Simulation summary

| Compound | Symmetry | System | Method | Remark | Ideal strength under isotropic triaxial tension (first maximum of the Cauchy stress) [GPa] | Average linear strain (engineering) at peak stress [%] | σ_ideal/(3B) |
|---|---|---|---|---|---|---|---|
| TiAl | P4/mmm | L1₀, hydrostatic tensile stress | DFT (r2SCAN) | not checked against measurements; run without spin, though a magnetic state lies lower at the highest stress | 21.6 | 16 | 0.060 |